DFT results

We ran DD-PBE0 on HSE06 geometries on a germanium-for-gallium substitution adjacent to a manganese-for-gallium substitution in wurtzite gallium nitride (charge 0, spin 5/2, about C1 symmetry, nucleus: Ga with 4 N at 1.91 to 1.96 Å, 3.17 Å from the atom with the most spin) and found that its ⁶⁹Ga nuclear quadrupole coupling eQV_zz/h is -11.4 MHz and its net spin within the atom's Voronoi cell is 0.011 electrons.